r²SCAN+rVV10 on r²SCAN geometries predicts that (111) cleavage through a layer of substitutional Te on Cu sites in cubic Cu (copper) in Fm-3m, #225 (4.52 Te per nm² or 1 per 4 primitive cells of the plane, neutral cell, cut between atomic planes 2.06 Å apart) (remark: the same calculation in r2SCAN missed its lab check) has a change in the relaxed work of separation per Te atom (its segregation energy from the crystal to the new surface, negative if it embrittles) of -2.93 eV and a relative change in the relaxed work of separation (from the pure crystal's) of -56.9 %.